Simulation summary

We ran GFN1-xTB (tight binding) on In4P3As in Cm (-1% biaxial strain in the (010) plane) and found that its mean atomic volume is 26.6 A^3/atom.
We ran GGA-PBE on monoclinic Co3Ni2Si10 in C2/m and found that its average DOS within approximately ±0.4 eV of the Fermi level is 0.213 states/eV per atom.
When PtNiGeSi in Pm (+2% biaxial strain in the (010) plane) is calculated with GGA-PBE, the maximum distance from Ni to its first-shell neighbors is 2.923 angstrom and the strain along the (010) plane normal is -2.349 %.
We ran GGA-PBEsol on berlinite (AlPO4) in P3221 (uniaxial ε_[11-20] = -4.5%, ε_⊥ = 0) and found that its strain energy per atom is 5.784 meV atom⁻¹ and its uniaxial stress (tension positive) is -2.669 GPa.
When orthorhombic In2SbCl in Pmn21 (+1% uniaxial strain parallel to [010]) is calculated with PBE+D3(BJ), the theoretical bandgap is 0.27 eV.
When trigonal MgCdPI in P3m1 is calculated with PET-OMAD-S+D3(BJ) (machine-learned potential), the E_f is -0.47 eV/atom.
We ran DFT-LDA on monoclinic Ga3PAs2 in Cc (+2.25% biaxial strain parallel to (010)) and found that its mean atomic volume is 22.2 A^3/atom.
When alpha-quartz SiO2 in P3121 (-1.2% biaxial strain in the (0001) plane) is calculated with GGA-PBEsol, the electron effective mass m* is 0.49 m_e. Experiment gives SiO2 (amorphous) an electron mass of 0.5 m_e (film, tunnelling effective mass, thermally grown thin oxide, Fowler-Nordheim tunnelling).
We ran GGA-PBE on tetragonal MgSnSeTe in P4/mmm (+1.5% uniaxial strain parallel to [110]) and found that its strain energy per atom is 1.694 meV atom⁻¹ and its uniaxial stress (tension positive) is 1.399 GPa.
We ran LAK on CdHgBe2S4 in P3m1 (remark: doubtful: it includes the strain energy of another functional's geometry) and found that its E_f is -0.69 eV/atom.
When rhombohedral SnPbSeTe in R3m is calculated with HSE, the theoretical minimum direct energy gap is 0.610 eV.
When hexagonal B3N2As in P-6m2 is calculated with rev-vdW-DF2, the theoretical bandgap is 0.00 eV.
When orthorhombic WTiIr2Co4 in Amm2 is calculated with GGA-PBE (remark: doubtful: it includes the strain energy of another functional's geometry), the E_f is -0.26 eV/atom.
We ran PET-OMat-S (machine-learned potential) on RbTi2PCl6 in P4/mmm and found that its lowest Γ-point phonon frequency excluding acoustic modes (imaginary reported as negative) is 62.08 cm^-1.
We ran GGA-PBE on Cs2Pb2Cl3Br3 in P-4m2 (+2% biaxial strain in the (001) plane) (remark: doubtful) and found that its strain energy per atom is 4.322 meV atom⁻¹.
When HfTiN2 in Pmmn (-3% biaxial strain in the (001) plane) is calculated with r²SCAN, the mean atomic volume is 10.2 A^3/atom.